Computed values

Compound; Space group; Case; Theory; Remark; Result; measured
LiScSTe; P3m1, #156; -; HSE06; without LO-TO splitting; highest-frequency Γ mode without LO–TO splitting 392 cm⁻¹; -
CuCOBr; Pmn2₁, #31; -; PET-OMAD-S+D3(BJ) (machine-learned potential); -; lowest optical phonon frequency at Γ (imaginary shown as negative) 56.59 cm⁻¹; -
Cu₂SnTe₃; Imm2, #44; 6 GPa; r2SCAN; -; calculated band gap 0.00 eV; -
Zn₃Ga₂Se₆; R3, #146; under uniaxial strain of +2% in the [0001] direction, other dimensions fixed; PBEsol; doubtful; total (electronic + ionic) dielectric constant 10.9; -
Cd5Hg2S6Se; Imm2; +1% uniaxial strain along [100]; PBEsol; -; lowest optical phonon frequency at Γ (imaginary shown as negative) 21.26 cm⁻¹; -
B5Bi2As2Sb; R3m; -; HISS; -; atomic volume 16.8 Å³ per atom; -
VGaF₆; R3̄, #148; -; LDA+U; -; magnetic moment per atom 0.25 μ_B/atom; -
Rb₃BiF₆; R3, #146; -; vdW-DF-cx; -; conduction-band effective mass 1.99 m_0; -
Li₂Ga; Cmcm, #63; +1% [010] uniaxial strain; LDA; -; "density of states within about 0.2 eV of the Fermi energy 0.232 states/eV per atom; strain energy per atom 0.218 meV atom⁻¹; uniaxial stress (tension positive) 0.482 GPa"; -
Mg₂Hg₂Se₃Te; P3m1, #156; -; SevenNet-l3i5 (machine-learned potential); -; "arithmetic mean of the Voigt and Reuss shear moduli 13.19 GPa; polycrystalline Young's modulus (Hill) 35.57 GPa; elastic stiffness coefficient c11 58.05 GPa; elastic stiffness coefficient c12 33.41 GPa; elastic stiffness coefficient c13 26.41 GPa; elastic stiffness coefficient c33 64.02 GPa"; -
MoPtSe₄; P6̄m2, #187; -; rVV10; -; B0 38 GPa; -
VZr₂; P6/mmm, #191; -; SOGGA; -; B0 112 GPa; -
ordered MgS₀.₂₅Se₀.₇₅; Amm2, #38; -; r2SCAN; -; formation enthalpy -1.51 eV/atom; -
Hg₂BC₂; I4/mmm, #139; -; PBEsol; -; "mass per unit volume 10.74 g cm⁻³; mean nearest-neighbour (NN) spacing 1.839 Å; a-axis length 3.392 Å; c-axis length 11.71 Å; average nearest-neighbor distance at the 5-coordinate Hg site 2.465 Å"; -
La₂SeSHF; P3m1, #156; 1/1 superlattice; r2SCAN; -; atomic volume 19.8 Å³ per atom; -
HfMo3SSe5Te2; Pm; -; LDA; -; density of states within about 0.4 eV of the Fermi energy 0.342 states/eV per atom; -
Pt₂CoNi; C2/m, #12; -; PBEsol; -; magnetic moment per atom 0.78 μ_B/atom; -
Al₂In₂N₂PAs; Pmm2, #25; -; r²SCAN+rVV10; -; density of states within about 0.4 eV of the Fermi energy 0.128 states/eV per atom; -
Cu₃AlS₄; I4̄2m, #121; -; MACE-MPA-0 (machine-learned potential); -; B0 76 GPa; -
HfNb₃N₄; Pmmm, #47; -; r2SCAN; -; calculated band gap 0.00 eV; -
aluminum arsenate (AlAsO₄); Cmcm, #63; -; r2SCAN; doubtful; directional harmonic mean hole mass ⟨1/mh*⟩⁻¹ 2.722 m_0; -
Li3Cl2At; Imm2; -; r²SCAN+SOC; -; calculated minimum direct energy gap 3.374 eV; -
Ti₄TaCu₃; P4/mmm, #123; -; AM05; -; atomic volume 14.7 Å³ per atom; -
MoWTe4; P-6m2; 1 + 1 superlattice; rVV10; doubtful; lattice contribution to the c-axis thermal conductivity at room temperature 1.645 W m-1 K-1; -
SrFe2O6; P-31m; -; PBEsol; not the ground state; magnetic moment per atom 0.67 μ_B/atom; -
CaSn₂Se₃; P3̄m1, #164; -; MACE-MPA-0 (machine-learned potential); -; atomic volume 27.8 Å³ per atom; -
SrCaMgTeO₆; Cm, #8; -; r2SCAN; -; atomic volume 12.1 Å³ per atom; -
BaSrCd₄N₄; C2/m, #12; -; PET-OMAD-S (machine-learned potential); -; "polycrystalline transverse sound velocity 2.686 km s⁻¹; θD from elastic constants 347.1 K"; -
SrZrO₂S; P4mm, #99; -; r2SCAN; without LO-TO splitting; highest-frequency Γ mode without LO–TO splitting 502 cm⁻¹; -
Mg2ZnCd2O5; Imm2; -; HSE06; -; formation enthalpy -1.77 eV/atom; -
ordered Sc₀.₂₅Al₀.₇₅N; Amm2, #38; -; r2SCAN; -; "lowest optical phonon frequency at Γ (imaginary shown as negative) 180.1 cm⁻¹; directionally averaged lattice thermal conductivity κL at room temperature 84.99 W m-1 K-1; directionally averaged lattice thermal conductivity at room temperature without isotope scattering 85.05 W m-1 K-1"; -
WN2; P-6m2; -; r2SCAN; -; "a-axis length 2.910 Å; c-axis length 3.893 Å; mass per unit volume 12.32 g cm⁻³; mean nearest-neighbour (NN) spacing 1.640 Å; minimum first-shell distance around W 2.087 Å; first-shell W bond distance (max.) 2.087 Å"; WN2 (hexagonal): density = 7700 kg/m³